DFT results

Compound	System	Method	Remark	Energy relative to the polar orthorhombic Pca2_1 film [meV per formula unit]
Ti-substituted HfO2 (monoclinic, P21/c) with a Ti cation fraction of 6.25%	Hf30Ti2O64 SQS supercell, one configuration, matched to the polar phase's (111) plane at +1% biaxial strain, own lowest-energy orientation	LDA	not checked against measurements; the monoclinic phase is strongly distorted	56.7